Q: What does DFT (PBEsol) give for the (11-20) surface of TiNbMo4Ru2 [R-3m] (8.8 Å film)?
A: The computed VBM–CBM gap is 0.00 eV.

Q: What does HSE06 hybrid DFT give for a (10-10) slab of As₂GaY₆ (about 14 Å thick (on the ordered crystal's own axes))?
A: The density of states within about 0.2 eV of the Fermi energy is 0.690 states/eV per atom.

Task: estimate the TASK result for tetragonal BiCa₂O₄ [I4₁/amd].
Answer: density of states within about 0.4 eV of the Fermi energy 0.353 states/eV per atom

Task: estimate the PBEsol+DMFT result for tetragonal As₂CoRhSr(100) surface [I-4m2] (3.9 Å film).
Answer: computed VBM–CBM gap 0.00 eV

Q: What does HSE06 hybrid DFT give for Mn_Co in cubic AlCoFeNi [F-43m] (1 in 8) (remark: doubtful: it includes the strain energy of another functional's geometry)?
A: The energy of substitution is 1.37 eV.

Q: What does DFT-LDA give for neutral V_Sc (next to 10 Al, 2 Sc and 2 Zn) in orthorhombic Al₃Sc₂Zn [Pmm2] (36-atom cell)?
A: The density of states within about 0.4 eV of the Fermi energy is 0.545 states/eV per atom.

Task: estimate the PET-OMat-S (machine-learned potential) result for orthorhombic AgAsCu₂S₄ [Pmn2₁].
Answer: ΔE_f -0.17 eV per atom

Task: estimate the optB88-vdW result for monoclinic Ir₂Ni₈Zn(100) surface [C2/m] (12.2 Å film).
Answer: magnetization M 0.30 μB/atom

Task: estimate the HSE12s result for rhombohedral CuNi₂Sn₄(10-11) surface [R-3m] (10.7 Å film) (remark: doubtful: it includes the strain energy of another functional's geometry).
Answer: γ_surf 0.90 J/m2

Task: estimate the HSE06 hybrid DFT result for Lu_W in monoclinic O₄WZn (1 in 4) (remark: doubtful: the k-mesh, or the interpolation on it, may be too coarse).
Answer: computed E_LUMO − E_HOMO 0.272 eV

Q: What does r2SCAN+SOC give for K substituting for Ba in BaMg2Si2 [I4/mmm] (1 in 5)?
A: The density of states within about 0.4 eV of the Fermi energy is 0.196 states/eV per atom.

Task: estimate the r2SCAN meta-GGA result for Ru substituting for Fe in Fe2B [I4/mcm] (1 in 16).
Answer: density of states within about 0.4 eV of the Fermi energy 0.489 states/eV per atom, spin polarization near the Fermi level -36.78 %, total spin magnetic moment of the cell 35.99 μ_B and maximum site-projected spin moment 2.558 μ_B

Q: What does HSEsol give for monoclinic Cl₃FH₂Na₆ [Cm]?
A: The computed VBM–CBM gap is 4.72 eV.

Task: estimate the HSE06 hybrid DFT result for orthorhombic BiBrCa₄Te₂ [Cccm].
Answer: photon energy at which the absorption coefficient reaches 10 μm⁻¹ 2.567 eV, reflectance R at λ = 589 nm 23.93 %, n(589 nm) 2.906, extinction coefficient at 589 nm 0.154, n(193 nm) 1.831 and extinction coefficient at 193 nm 1.905

Q: What does DFT (PBEsol) give for the (101) surface of VSn2 [I4/mcm] (10.3 Å film)?
A: The work function is 4.36 eV.

Task: estimate the DFT (PBEsol) result for orthorhombic AgCuP₂Se₂ [Pmc2₁].
Answer: ΔE_f -0.07 eV per atom